Simulation summary

Calculations on a Ga-on-N antisite defect (GaN) in wurtzite GaN [P6$_3$mc] (net magnetization 2 μB (q = +2), 3 μB (q = +1)) with DFT-HSE06 yield a (2+/+) thermodynamic transition level above the valence band edge of 1.21 eV and a (2+/+) thermodynamic transition level below the conduction band edge of 2.01 eV. With DFT-HSE06, we obtain for substitutional In on the W site in freestanding 2H-WS$_2$ monolayer (remark: such values missed their lab check) a (-/2-) thermodynamic transition level above the valence band edge of 2.37 eV, a (-/2-) thermodynamic transition level below the conduction band edge of -0.01 eV and a (-1/-2) charge transition level relative to the vacuum level of -3.74 eV. With rev-vdW-DF2, we obtain for substitutional Cr on the Mo site in freestanding 2H-MoS$_2$ monolayer (remark: such values missed their lab check) a (0/-) thermodynamic transition level above the valence band edge of 1.86 eV, a (0/-) thermodynamic transition level below the conduction band edge of -0.13 eV and a (0/-1) charge transition level relative to the vacuum level of -4.30 eV. With HISS, we obtain for a Sb substitutional on Si (SbSi) in beta-Si$_3$N$_4$ [P6$_3$/m] (net magnetization 1 μB (q = -2), 0 μB (q = -3)) (remark: it has rearranged away from the named sites; this method missed its lab check) a (2-/3-) thermodynamic transition level above the valence band edge of 5.82 eV and a (2-/3-) thermodynamic transition level below the conduction band edge of 0.81 eV. Calculations on a P substitutional on In (PIn) in monoclinic InAl$_7$N$_8$ [Cm] (ordered alloy) with DD-RSH-CAM yield a (2+/0) thermodynamic transition level above the valence band edge of 4.51 eV and a (2+/0) thermodynamic transition level below the conduction band edge of 0.71 eV. With r2SCAN with HSE06 band edges + a hydrogenic model with r2SCAN's band mass, we obtain for interstitial Li in GeSi3 [P-4m2] (an ordered alloy) (remark: a lower state may be missing; this method missed its lab check) a (+/0) thermodynamic transition level above the valence band edge of 0.90 eV and a (+/0) thermodynamic transition level below the conduction band edge of 0.03 eV. With dielectric-dependent range-separated hybrid r2SCAN, we obtain for a single fluorine atom adsorbed on a suspended SnO monolayer (remark: one charge is never the lowest in HSE06 (negative U); such values missed their lab check) a (+/0) thermodynamic transition level above the valence band edge of 2.74 eV, a (+/0) thermodynamic transition level below the conduction band edge of 2.88 eV, a (+1/0) charge transition level relative to the vacuum level of -4.32 eV, a (0/-) thermodynamic transition level above the valence band edge of 1.98 eV, a (0/-) thermodynamic transition level below the conduction band edge of 3.64 eV and a (0/-1) charge transition level relative to the vacuum level of -5.08 eV. With DFT-HSE06, we obtain for Co in an interstitial position ($\mathrm{Co_{i}}$) in alpha-Ga$_2$O$_3$ [R-3c] (remark: a lower state may be missing; less sure for a partly filled d or f shell; a charge may not be stable; the carriers may be the host's own; the host's gap may be too narrow; this method missed its lab check) a (4+/3+) thermodynamic transition level above the valence band edge of 0.09 eV and a (4+/3+) thermodynamic transition level below the conduction band edge of 4.55 eV.